We ran v2-sregTM on In$_{2}$AgMnSe$_{2}$S$_{2}$ in Fmm2 and found that its net magnetic moment μ is 0.55 μ_B/atom.

We ran HSE on a (100) slab of KMnCl$_{3}$ (potassium manganese chloride) in P4/mbm (10.3 Å thick layer) (remark: not the ground state) and found that its net magnetic moment μ is 1.00 μ_B/atom.

When ZnNi$_{2}$Co in P4/mmm is calculated with optPBE-vdW, the net magnetic moment μ is 0.60 μ_B/atom.

We ran HSEsol on the Co$_{5}$Mo(10$\bar{1}$0) surface in P$\bar{6}$2m (7.5 Å thick layer) and found that its net magnetic moment μ is 1.56 μ_B/atom.

When the Co$_{3}$FeSc$_{2}$(10$\bar{1}$0) surface in P6$_{3}$/mmc (8.4 Å thick layer) is calculated with r²SCAN, the net magnetic moment μ is 1.03 μ_B/atom.

We ran HSE12s on the (100) surface of Mn2CoAl2B2 in Cmmm (7.1 Å film) and found that its net magnetic moment μ is 1.16 μ_B/atom.

When V2AgO6 in P-1 is calculated with r²SCAN, the net magnetic moment μ is 0.11 μ_B/atom.

We ran r²SCAN on the Ni$_{4}$PtFeMn$_{4}$(110) surface in P4/m (4.7 Å thick layer) and found that its net magnetic moment μ is 2.37 μ_B/atom.